Calculated properties

compound; space group; functional; mean Bader basin volume V_Bader of La [Å^3]; mean Bader basin volume V_Bader of Rh [Å^3]; mean Bader basin volume V_Bader of In [Å^3]
hexagonal La6RhIn2; P-62m, no. 189; r2SCAN meta-GGA; 29.5; 30.1; 40.4